With r2SCAN, we obtain for an oxygen–silicon defect pair (O_{i}–Si_{C}) in 4H-SiC (h configuration on the C sublattice, M(q = +2) = 0 μ_B, M(q = +1) = 1 μ_B, with the q = +1 state metastable) (remark: one charge is never the lowest (negative U)) a generalized coordinate change ΔQ, charge states +2/+1 of 4.22 amu^½ Å and a peak atomic displacement for the +2/+1 charge-state pair of 0.56 Å.

Calculations on a fluorine–iron defect pair (F_{i}–Fe_{Ga}) in wurtzite GaN (space group P63mc) (total spin moment of 4 μB in the 0 charge state and 5 μB in the -1 charge state) with HISS (remark: the same atoms are lower as another defect) yield a generalized coordinate change ΔQ, charge states 0/-1 of 1.24 amu^½ Å and a peak atomic displacement for the 0/-1 charge-state pair of 0.14 Å.

With DD-r²SCAN, we obtain for a nitrogen-on-oxygen substitution (N_{O}) in ferroelectric orthorhombic HfO2 (O site with Hf coordination number 3 and average bond distance 2.10 Å, supercell moment 0 μB for charge +3, 1 μB for charge +2) (remark: it has rearranged away from the named sites) a generalized coordinate change ΔQ, charge states +3/+2 of 5.33 amu^½ Å and a peak atomic displacement for the +3/+2 charge-state pair of 0.64 Å.

Calculations on a copper-on-zinc substitution (Cu_{Zn}) in sphalerite ZnTe (total spin moment of 1 μB in the 0 charge state and 0 μB in the -1 charge state) with HISS yield a generalized coordinate change ΔQ, charge states 0/-1 of 2.04 amu^½ Å and a peak atomic displacement for the 0/-1 charge-state pair of 0.06 Å.

With DD-r²SCAN, we obtain for a sulfur-on-oxygen substitution (S_{O}) in zincite (ZnO) (total spin moment of 0 μB in the +2 charge state and 1 μB in the +1 charge state) (remark: one charge is never the lowest (negative U)) a generalized coordinate change ΔQ, charge states +2/+1 of 9.75 amu^½ Å and a peak atomic displacement for the +2/+1 charge-state pair of 1.13 Å.

With DD-r²SCAN, we obtain for an arsenic–arsenic defect pair (As_{Si}–As_{Si}) in diamond cubic Si (total spin moment of 0 μB in the +2 charge state and 1 μB in the +1 charge state) (remark: the pair isn't bound at some charges) a generalized coordinate change ΔQ, charge states +2/+1 of 1.91 amu^½ Å and a peak atomic displacement for the +2/+1 charge-state pair of 0.12 Å.

With HSE06, we obtain for a germanium–boron defect pair (Ge_{Si}–B_{Si}) in low quartz (SiO2) (M_tot = 2 μ_B at q = +1, M_tot = 1 μ_B at q = 0, metastable state at q = 0) a generalized coordinate change ΔQ, charge states +1/0 of 2.99 amu^½ Å and a peak atomic displacement for the +1/0 charge-state pair of 0.35 Å.

Calculations on an yttrium-on-aluminum substitution (Y_{Al}) in w-AlN (total spin moment of 1 μB in the +1 charge state and 0 μB in the 0 charge state) with HISS yield a generalized coordinate change ΔQ, charge states +1/0 of 1.74 amu^½ Å and a peak atomic displacement for the +1/0 charge-state pair of 0.16 Å.